First-principles data

Calculations on P substituting for Se (site 2 of 2) in LaLuCu2O2Se2 in P4mm (1 in 8) with r2SCAN yield a substitution energy E_sub of 0.95 eV. Calculations on Ta substituting for Fe in bcc Fe in Im-3m (6.25% Ta) with PBEsol yield a lattice parameter along the a axis of 2.823 angstrom, an average nearest-neighbor distance at the 8-coordinate dopant site of 2.493 angstrom and a ΔV_atom/V_atom of 3.806 %. With r2SCAN, we obtain for a V_Se^{0} center (site 2 of 2) in Cd2ZnS2Se in Cm, #8 (24-atom simulation cell) a theoretical widest band gap in the vicinity of the Fermi level of 1.693 eV and a theoretical E_LUMO − E_HOMO of 1.693 eV. Calculations on Zn substituting for Cd (next to 4 Te) in PbCd2STe2 in P3m1 (1 in 8) with HSE06 yield a theoretical widest band gap in the vicinity of the Fermi level of 1.690 eV and a theoretical E_LUMO − E_HOMO of 1.690 eV. With r2SCAN+rVV10, we obtain for Sr3Ca4 in I4/mmm a DOS within ~0.4 eV of E_F of 1.321 states/eV per atom. Calculations on La3Al3Si in Imm2, #44 with PET-MAD-S 1.6 (machine-learned potential) yield a G_Hill of 26.00 GPa, an E_Hill of 67.27 GPa, an isotropic Poisson ratio (VRH) of 0.294, a v_L (polycrystal) of 4.351 km s⁻¹, a polycrystalline shear wave velocity of 2.351 km s⁻¹ and a Debye temperature Θ_D from the average sound velocity of 262.0 K. With r2SCAN, we obtain for Ag3Cu4 in P1, #1 a DOS within ~0.4 eV of E_F of 0.278 states/eV per atom. Calculations on a Hf_Ta center in TaVMo6 in P4/mmm, #123 (substitution level 1/4) with HSE06 (remark: doubtful: it includes the strain energy of another functional's geometry) yield a substitution energy E_sub of 0.69 eV. Calculations on the (110) surface of HfZrRuRh in F-43m (4.6 Å film) with HISS+SOC yield a WF of 3.99 eV. Calculations on a Cd_Al center in Fe3GaAl in R-3m, #166 (25% Cd-doped) with PBEsol+DMFT yield a largest long-lived d-shell local moment in the paramagnetic state of 1.333 Bohr magnetons and a maximum instantaneous local moment of a d shell of 2.115 Bohr magnetons. With r2SCAN, we obtain for a La_Cd center in Cd2Zn3O5 in Imm2, #44 (substitution level 1/6) a theoretical widest band gap in the vicinity of the Fermi level of 0.722 eV and a theoretical E_LUMO − E_HOMO of 0.000 eV. Experimentally, Cd0.4Zn0.6O (alloy, wurtzite, P63mc) has an optical gap of 2.95 eV (direct, electrodeposited polycrystalline film, optical transmission). Calculations on a H_i^{0} center in In5AlN2As4 in P3m1, #156 (supercell size: 36 atoms, reference: pure elements) with LDA (remark: doubtful: it includes the strain energy of another functional's geometry) yield a formation energy of -0.82 eV. With r2SCAN, we obtain for a Mn_Ru center (next to 3 Al, 1 Co, 7 Cu and 3 Ru) in Ru2CoCu4Al in R3m, #160 (substitution level 1/8) a substitution energy E_sub of -0.39 eV. Calculations on K6AsBi in P-6m2 with PBEsol yield an average volume per atom of 40.3 Å³/atom. Calculations on an In_Co^{0} center in CoCuIn2 in P4/mmm, #123 (32-atom simulation cell) with r2SCAN yield an average outward displacement of the defect's nearest neighbors of 0.174 angstrom and a maximum displacement of a host atom from its unrelaxed position of 0.264 angstrom. With r2SCAN, we obtain for a neutral Fe-on-Pt antisite in Mn2FePt2Ni7 in Cmmm (24-atom cell) an average outward displacement of the defect's nearest neighbors of -0.030 angstrom and a maximum displacement of a host atom from its unrelaxed position of 0.065 angstrom. With optB88-vdW, we obtain for a Ni_Mo^{0} center in MoNi2Si2 in P4/mbm, #127 (30-atom simulation cell) a DOS within ~0.4 eV of E_F of 0.321 states/eV per atom. Calculations on Cu3VS2Te2 in Cmm2, #35 with PBEsol yield an average volume per atom of 21.5 Å³/atom. Calculations on Zn2VO4 in Fd-3m, #227 with MACE-MPA-0 (machine-learned potential) yield a bulk modulus B_0 of 154 GPa. With r2SCAN, we obtain for the (100) surface of CaPtH4 in Immm (7.7 Å film) an E_vac − E_VBM of 5.61 eV. With r2SCAN+SOC, we obtain for YZnGa in P63mc, #186 a DOS within ~0.4 eV of E_F of 0.196 states/eV per atom. Calculations on Au substituting for Pt (site 1 of 4) in Ca2Pt7ZnP3 in I-4m2 (1 in 14) with r2SCAN+SOC yield a DOS within ~0.4 eV of E_F of 0.303 states/eV per atom. With PBEsol+D3(BJ), we obtain for the (100) In3Ga2Sn2 surface in C2/m, #12 (5.1 Å thick layer) a DOS within ~0.2 eV of E_F of 0.514 states/eV per atom. Calculations on Co3CuO in Pm-3m, #221 with LDA+U yield a magnetic moment per atom of 0.82 μ_B/atom. Calculations on the (10-10) surface of Ba2Pt3Zn6 in P-62m (20.3 Å film) with r2SCAN+SOC (remark: doubtful: it includes the strain energy of another functional's geometry) yield a γ_surf of 0.71 J/m^2. Calculations on a neutral S-on-Te antisite (site 4 of 4) in a sheet of Ga6Te4SeS (60-atom cell) with BEEF-vdW (remark: doubtful) yield an electron affinity (EA) of 4.03 eV. Calculations on a neutral Pd vacancy in PdCu2Se4 in Imma (28-atom cell) with r2SCAN yield an average outward displacement of the defect's nearest neighbors of -0.345 angstrom and a maximum displacement of a host atom from its unrelaxed position of 0.979 angstrom. Calculations on Mg3CdTa4Cu16 in P-43m with r2SCAN yield a ΔE_f of 0.11 eV per atom. With r2SCAN+D3(BJ)-ATM, we obtain for HfPtPd2 in P4/mmm, #123 (remark: doubtful: the average over energy may be far from the value at the Fermi level itself, and can even change the other way) a DOS within ~0.4 eV of E_F of 0.301 states/eV per atom. With LDA, we obtain for Y7ScO12 in Pm, #6 a theoretical bandgap energy of 2.69 eV. With HSE06, we obtain for a Ti_In center in indium orthovanadate-V (substitution level 1/4) a theoretical widest band gap in the vicinity of the Fermi level of 2.095 eV, a theoretical E_LUMO − E_HOMO of 2.095 eV, a total spin moment per cell of 1 Bohr magnetons and a highest spin moment of any atom of 0.811 Bohr magnetons. With HSE06, we obtain for a V_Ga^{0} center in ZrIn2Ga in P4/mmm, #123 (32-atom simulation cell) a DOS within ~0.4 eV of E_F of 0.369 states/eV per atom.